Calculated properties

Formula; Case; Method; Remark; Result
an extra K atom in hydrogenated amorphous carbon (a-C:H) with 36% H; charge 0, mean over cells' lowest sites; HSE06 on r2SCAN geometries; "not checked against measurements; the glass is a bond-switching model; the glass settled further in some cells; charge or spin leaves the guest in some cells"; dissolution energy with respect to a free K atom -0.33 eV
bare Mo(110) vs. amorphous Si3N4 (4.3 nm⁻² NH2, 4.3 nm⁻² NH); "initial uptake of MoCl5 after the inhibitor 1-hexyne (100 Pa; a full layer wherever it stays), precursor at 10 Pa"; transition-state theory on optB88-vdW//r2SCAN+rVV10 (no better than guessing on published processes); "r2SCAN+rVV10 missed its lab check on sticking probabilities; first steps on ideal surfaces, not a film's selectivity; one patch of a glass that a learned potential made; the slab has a lower form; this approach missed its lab check on selectivity; uptake on Mo(110) may be too low; uptake on Si3N4 may be too high"; "lg of the substrate-to-substrate uptake rate ratio, Mo(110) divided by Si3N4, T = 250 °C -32.1; lg of the substrate-to-substrate uptake rate ratio, Mo(110) divided by Si3N4, T = 400 °C -26.0; lg of the substrate-to-substrate uptake rate ratio, Mo(110) divided by Si3N4, T = 550 °C -21.7"
SiOF(OH) → SiOF + OH (gas phase); -; ωB97M-V//ωB97X-D3(BJ); not checked against measurements; bond dissociation energy at 0 K 5.31 eV
hydroxylated α-cristobalite SiO2(101) with 4.9 single silanols per nm²; "reaction O-Ru(EtCp)* + O3 → O-Ru(EtCpO3)* (oxidant's insertion; following O-H* + Ru(EtCp)(dmpd) → O-Ru(EtCp)* + Hdmpd; the grafted Ru is bonded to one O and one OH of the surface; dmpd = 2,4-dimethylpentadienyl), 1.63 nm² cell"; RPBE//r2SCAN+rVV10; "not checked against measurements; a spin crossing wasn't calculated; its electronic state is in doubt; one determinant describes ozone poorly; the surface has already gained unpaired spins"; "activation energy with respect to the adsorbed reactant 0.93 eV; overall reaction barrier, maximum energy rise from any state to a subsequent state 0.98 eV"
surface reaction HBr(ads) → Br(ads) + H(ads) on Si-terminated Mo3Si(110); -; optB88-vdW//rev-vdW-DF2; not checked against measurements; reaction energy E_rxn, non-interacting separate adsorbates -0.95 eV
MoHOF3 adsorbed on the Mo (110) facet; -; optB88-vdW//rev-vdW-DF2; "the same calculation in rev-vdW-DF2 missed its lab check; some starts fell apart, so it may be short-lived"; E_form using solid Mo and HF, H2O and H2 gases as references -4.58 eV
F on O's site in amorphous Ga-Zn oxide (Ga:Zn = 1:1); at an O site originally bonded to Ga at 1.84 Å, Ga at 1.89 Å, Zn at 1.91 Å; DD-PBE0; "a learned potential made the glass; not checked against measurements; one site in one model; includes a lasting rearrangement of the glass"; (-/+) CTL below the CBM 0.42 eV
amorphous oxide with a metal composition of In:Ga:Zn = 3:1:2; In atom (bonded to 5 O at 2.06 to 2.22 Å), defect-free, quenched sample 6; HSE06 on r2SCAN geometries; "such values missed their lab check, which had only other elements; a learned potential made the glass"; QCC C_Q for In-115 -121 MHz
amorphous indium-zinc oxide (1:1 In:Zn); O atom (neighbours Zn at 1.98 Å (which has 4 O), Zn at 2.00 Å (4 O), In at 2.14 Å (6 O), Zn at 2.16 Å (4 O)), defect-free, quenched sample 3, 1 eV broadening, energy scale calibrated to ZnO's measured peak; r2SCAN with half a core hole; "not checked against measurements; a learned potential made the glass"; "O K-edge XAS peak cross-section (1st of 3 peaks) 1.06 Mb; cross section at the 2nd of 3 maxima in the O K-edge NEXAFS 0.96 Mb; σ_abs at the 3rd of 3 O K-edge peaks 0.85 Mb"
hcp Ru(0001) / ~10 Å melt-quenched Ti2ON / hcp Ru(0001) junction; mean of 3 small samples, listed from the bottom up, close-packed rows parallel; r2SCAN + Landauer transport; "this method missed its lab check on sharp joins of pure metals; a learned potential made the glass; the film is partly ordered"; specific resistance 5.95 fΩ m²
vacuum-separated ZrO2 (101) slab containing 8 cation planes and constructed from the non-centrosymmetric orthorhombic structure (space group Pca2_1); polar axis c, at -1.5% biaxial strain, with 1 × (OH⁻ added on the positive face and H⁺ added on the negative face) per 36 Å² cell; r2SCAN+rVV10; not checked against measurements; "average net cation charge from Bader analysis in cation layer 7, counted from the face with positive bound charge 2.67 e; average net cation charge from Bader analysis in cation layer 8, counted from the face with positive bound charge 2.61 e"
amorphous InGaZnO4 (a-InGaZnO4); "O atom (neighbours Ga at 1.85 Å (which has 4 O), In at 2.18 Å (6 O), In at 2.26 Å (6 O), In at 2.64 Å (4 O); 2.97 Å from the defect) at an O vacancy (charge +1; the missing O was bonded to 2 In and 1 Ga; nearest metals In at 1.9 Å, In at 2.0 Å, Ga at 2.6 Å, Ga at 2.7 Å and In at 3.5 Å)"; DFT (r2SCAN); a learned potential made the glass; "s-orbital spin population in the atom's PAW sphere 0.004 electrons; atomic p spin population (PAW sphere) 0.037 electrons"
ZrO2 (polar orthorhombic Pca2₁) doped with Gd on 6.25% of the cation sublattice and charge-balanced by vacancies on 1.56% of O sites; (111) film at -2% biaxial strain, one quasi-random Zr30Gd2O63 cell, uniform polarization reversal with the polar and spacer layers swapping roles; DFT (r2SCAN); "not checked against measurements; the polar phase is strongly distorted"; "polarization switching barrier 23.8 meV per formula unit; ΔE(reversed − initial), same dopant site occupancy 13.4 meV per formula unit; ½ΔP on switching, c-axis component 42.4 μC/cm2"
Si; antimony–vacancy complex (Sb_{Si}–v_{Si}), charge -2, spin 1/2, about D3d symmetry, nucleus: Si with 4 Si at 2.36 to 2.38 Å, 3.95 Å from the atom with the most spin, mean of 6 alike; hybrid DFT (HSE06); "probably depends on the cell's size; sensitive to the k-mesh; rough, as it's sensitive to the k-mesh; the isotropic part lacks core polarization"; "²⁹Si principal hyperfine coupling constant (smallest in magnitude) -6.65 MHz; median-magnitude eigenvalue of A(²⁹Si) -7.15 MHz; ²⁹Si HF tensor principal value Aii (largest in magnitude) -10.7 MHz"
aluminum-containing Σ = 3 (111)[1-10] symmetrical tilt (coherent twin) boundary in face-centred cubic Rh; substituting for Rh, 3.2 solute atoms per nm²; LAK + Landauer transport; "the same calculation in r2SCAN missed its lab check on pure metals' clean boundaries; may not be converged"; "change in specific resistance relative to the clean grain boundary 0.231 fΩ m²; specific resistance 0.298 fΩ m²; average reflection probability R 40.0 %; G/A (Landauer) 1.342 ×10¹⁵ S/m²"
a-Si:H (10% H, H12Si108 cell); one CO molecule, at one cell's bottleneck, in a ring of 16 Si atoms, centred 1.37 Å from the nearest atom of the undisturbed glass, closest contact C to H 1.89 Å; r2SCAN on r2SCAN+rVV10 geometries; "not checked against measurements; a learned potential made the glass; for the intact gas, which may also react with the glass"; "energy barrier for permeation from the gas phase to the highest saddle point on the most favourable path through the glass 1.77 eV; diffusion barrier (highest point on the lowest-barrier path through the glass, relative to the lowest-energy site) 1.47 eV"